{"compound": "tetragonal ordered PbTe₀.₅S₀.₅", "space_group": "P4/mmm, No. 123", "system": "(110) facet, 9.4 Å thick film", "method": "r2SCAN meta-GGA", "electron affinity [eV]": 3.92}